Task: estimate the r2SCAN+rVV10 result for CaBi2S4 in Pnma (T = 300 K).
Answer: median phonon mean free path for heat conduction 14 nm, thermal-conductivity-weighted median phonon group velocity 1.5 km s⁻¹ and median lifetime of heat-carrying phonons 9.5 ps

Q: What does HSE06 with spin–orbit coupling give for n-type carriers in ordered Al2CSe0.5S0.5 in I-4?
A: The peak thermoelectric power factor per relaxation time at 300 K for a thermopower magnitude of 100 μV/K or more is 2.5 ×10¹⁰ W/(m K² s), the peak thermoelectric power factor per relaxation time at 600 K for a thermopower magnitude of 100 μV/K or more is 10 ×10¹⁰ W/(m K² s) and the peak thermoelectric power factor per relaxation time at 900 K for a thermopower magnitude of 100 μV/K or more is 23 ×10¹⁰ W/(m K² s).

Task: estimate the r2SCAN+rVV10 result for L-SbOF in Pnma (T = 300 K).
Answer: phonon frequency at 50% of cumulative κ_lat (grain size 100 nm) 73 cm⁻¹ and phonon frequency at 90% of cumulative κ_lat (grain size 100 nm) 446 cm⁻¹

Task: estimate the r²SCAN result for TlCuZrS3 in Cmcm.
Answer: energy above the hull (EAH) 0.0 meV/atom, E_coh per atom 4.60 eV per atom, mass density 5.81 g cm⁻³ and ΔEf with SOC -1.154 eV per atom

Q: What does HSE06 with spin–orbit coupling give for free holes in MgHfWO6 in P42nm?
A: The Seebeck coefficient at 900 K and a carrier concentration of 1e+18 cm⁻³ is 722 uV/K, the Seebeck coefficient at 900 K and a carrier concentration of 1e+19 cm⁻³ is 523 uV/K, the Seebeck coefficient at 900 K and a carrier concentration of 1e+20 cm⁻³ is 327 uV/K and the Seebeck coefficient at 900 K and a carrier concentration of 1e+21 cm⁻³ is 145 uV/K.

Task: estimate the r2SCAN+U and HSE06 result for BiNiF5 in C2/c.
Answer: highest polar longitudinal optical phonon frequency 582 cm⁻¹

Q: What does r²SCAN give for Li3(N2H4)(BH4)3 in P21?
A: The refractive index for light polarized along the b axis is 1.546, the index of refraction (polarization at polar angle 51° from z, azimuth 0° from x) is 1.559 and the index of refraction (polarization at polar angle 39° from z, azimuth 180° from x) is 1.565.

Q: What does r²SCAN give for Mn2TiS4 in Imma (at 300 K)?
A: The upper cut-off frequency enclosing 50% of the integrated spectral thermal conductivity κ(ω) is 42 cm⁻¹ and the upper cut-off frequency enclosing 90% of the integrated spectral thermal conductivity κ(ω) is 120 cm⁻¹.

Task: estimate the r2SCAN+U+rVV10 result for CdCl2-type NiCl2.
Answer: calculated Eg^dir 3.32 eV
In the lab, NiCl2 (R-3m) shows a band gap of 4.7 eV.

Task: estimate the r²SCAN result for HfAuAl in F-43m.
Answer: largest longitudinal piezoelectric stress constant 0.78 C/m², maximum d33 over all directions 5.0 pC/N, largest piezoelectric shear constant d 8.6 pC/N, magnitude of the hydrostatic piezoelectric strain constant 0.0 pC/N, largest longitudinal piezoelectric voltage constant 26.0 mV m/N and maximum thickness-mode electromechanical coupling coefficient k_t² 1.3 %

Q: What does r2SCAN+U give for LiFeP2O7 in P21?
A: The energy above the hull (EAH) is 0.0 meV/atom and the mass density is 3.04 g cm⁻³.

Q: What does r²SCAN give for Nb5S4 in I4/m?
A: The temperature coefficient of resistance (TCR) at 300 K is 0.37 % per K, the ρ(77 K) is 15 μΩ·cm, the 300 K resistivity of a 8 nm line along the most conductive of the three axes is 90 μΩ·cm, the current-weighted average electron MFP ⟨ℓ⟩ at 300 K is 2.6 nm, the Drude relaxation time at 300 K is 5.1 fs and the κe (Wiedemann–Franz, 300 K) is 7.2 W/mK.

Task: estimate the r²SCAN result for Ti3Si2 in P4/mbm.
Answer: electron–phonon coupling constant λ 0.32, relative contribution of the three lowest phonon branches to λ 19 %, SC transition temperature (Tc) 0.00 K, superconducting Tc from anisotropic theory 0.00 K, phonon-enhanced Sommerfeld coefficient 11 mJ/(K² mol of formula units) and N(EF) for both spins 0.72 per eV per atom

Task: estimate the r²SCAN result for FeSeS in P21/c.
Answer: RMS atomic displacement (S, a axis, 298 K) 0.060 Å, √⟨u_b²⟩ of S at 298 K 0.057 Å and rms displacement of S along c at 298 K 0.060 Å

Task: estimate the r2SCAN and r2SCAN+rVV10 result for KPrSiS4 in P21.
Answer: highest polar longitudinal optical phonon frequency 596 cm⁻¹

Task: estimate the HSE06 with spin–orbit coupling result for BaCaMgBi2 in Cmc21.
Answer: Sc (undoped, 300 K) 252 uV/K, Sc (undoped, 600 K) 173 uV/K and Sc (undoped, 900 K) 142 uV/K

Task: estimate the r2SCAN+rVV10 result for Rb2Ba3Cu2Sb2S10 in C2/m.
Answer: RMS atomic displacement (Rb, a axis, 298 K) 0.144 Å, √⟨u_b²⟩ of Rb at 298 K 0.140 Å, rms displacement of Rb along c at 298 K 0.151 Å, RMS atomic displacement (Ba, a axis, 298 K) 0.114 Å, √⟨u_b²⟩ of Ba at 298 K 0.145 Å and rms displacement of Ba along c at 298 K 0.107 Å

Q: What does r²SCAN give for Ca3Ga3TaSi2O14 in P321?
A: The Ca-projected mean phonon frequency is 188 cm⁻¹, the Ga-projected mean phonon frequency is 249 cm⁻¹, the Ta-projected mean phonon frequency is 174 cm⁻¹, the Si-projected mean phonon frequency is 587 cm⁻¹ and the O-projected mean phonon frequency is 478 cm⁻¹.

Q: What does r2SCAN+U and PBEsol+U give for SrCaMn2O6 in I-42m (remark: has imaginary modes)?
A: The ε_inf is 10.2, the refraction index is 3.19, the double refraction is 0.050, the electronic zero-frequency reflectivity R(0) is 0.273, the electronic part of the polarisability (αel) is 19.2 Å³ per formula unit and the highest polar longitudinal optical phonon frequency is 702 cm⁻¹.

Q: What does r²SCAN give for Tb3GaO6 in Cmc21 (at 600 K)?
A: The a-axis phonon thermal conductivity κph is 2.8 W/mK, the κL along b is 2.5 W/mK and the c-axis lattice thermal conductivity is 3.6 W/mK.

Task: estimate the r²SCAN result for Pr2ZrS5 in Pnma (T = 600 K).
Answer: cubic force at classical thermal amplitudes (% of harmonic) 22, percentage contribution of four-phonon processes to the scattering of heat-carrying phonons 6 and wave-like tunneling share of κL in percent 22

Task: estimate the r²SCAN result for β-CeZnPO (T = 300 K).
Answer: cubic force at classical thermal amplitudes (% of harmonic) 18, percentage contribution of four-phonon processes to the scattering of heat-carrying phonons 5 and wave-like tunneling share of κL in percent 2

Task: estimate the r2SCAN with spin–orbit coupling result for LiCaSb in Pnma (remark: The undoped crystal's own electrons and holes change the coefficient by 10 μV/K or more up to 10¹⁸ per cm³ at 900 K, and the second set's often at heavier doping and lower temperature too. Those values hang on the gap, and on giving electrons and holes the same relaxation time. r2SCAN usually makes a gap too narrow. HSE06 gives these bands a gap of 1.06 eV).
Answer: intrinsic electron or hole concentration at 600 K 8.8e+15 cm⁻³ and intrinsic electron or hole concentration at 900 K 3.1e+17 cm⁻³

Q: What does r2SCAN+rVV10 give for BaCa5Te6 in C2/m?
A: The average self-force constant of Ba is 83 N/m, the average self-force constant of Ca is 58 N/m and the average self-force constant of Te is 70 N/m.

Task: estimate the r²SCAN result for Sr2Ag(BO3)2 in C2/m.
Answer: cell volume per atom 12.6 Å³/atom

Q: What does r²SCAN give for LaMg2Cu9 in P63/mmc?
A: The intraband plasma frequency Ωp is 3.9 eV, the r.m.s. band velocity at the Fermi level is 0.44 ×10⁶ m/s, the N(EF) for both spins is 0.43 per eV per atom, the electron–phonon coupling constant λ is 0.33, the λtr is 0.32 and the phonon energy ħω where cumulative λtr(ω) reaches λtr/2 is 14 meV.

Task: estimate the HSE result for n-type carriers in BaTi5O11 in P21/c.
Answer: Seebeck coefficient at 300 K and a carrier concentration of 1e+18 cm⁻³ -602 uV/K, Seebeck coefficient at 300 K and a carrier concentration of 1e+19 cm⁻³ -404 uV/K, Seebeck coefficient at 300 K and a carrier concentration of 1e+20 cm⁻³ -214 uV/K and Seebeck coefficient at 300 K and a carrier concentration of 1e+21 cm⁻³ -65 uV/K

Task: estimate the HSE06 with spin–orbit coupling result for n-type carriers in NASICON-type BaTi4(PO4)6 (remark: The electrons are so heavy that they may hop rather than move in bands, which the calculation assumes).
Answer: Seebeck coefficient at 300 K and a carrier concentration of 1e+18 cm⁻³ -772 uV/K, Seebeck coefficient at 300 K and a carrier concentration of 1e+19 cm⁻³ -573 uV/K, Seebeck coefficient at 300 K and a carrier concentration of 1e+20 cm⁻³ -375 uV/K and Seebeck coefficient at 300 K and a carrier concentration of 1e+21 cm⁻³ -181 uV/K

Q: What does r2SCAN and r2SCAN+rVV10 give for Na2HPO3·5H2O in Pmn21?
A: The largest linear electro-optic coefficient is 0.47 pm/V, the max. electro-optic FOM (n³r) is 1.49 pm/V and the largest n³r divided by the dielectric constant along the field is 0.32 pm/V.

Q: What does r²SCAN give for Li2Ga2GeS6 in Fdd2?
A: The Li-projected mean phonon frequency is 210 cm⁻¹, the Ga-projected mean phonon frequency is 186 cm⁻¹, the Ge-projected mean phonon frequency is 211 cm⁻¹ and the S-projected mean phonon frequency is 249 cm⁻¹.

Q: What does r²SCAN give for Co21Ga2B6 in Fm-3m?
A: The slope of ω(P) for the highest-energy phonon is 4.5 cm-1/GPa, the Grueneisen coefficient of the highest-lying vibrational mode is 1.85, the lowest mode gamma of vibrations at 50 cm-1 or higher is 0.85 and the B0 is 236 GPa.

Task: estimate the HSE result for ZrIrBi in F-43m.
Answer: ε_inf 16.4, refraction index 4.05, double refraction 0.000, electronic zero-frequency reflectivity R(0) 0.365 and electronic part of the polarisability (αel) 13.4 Å³ per formula unit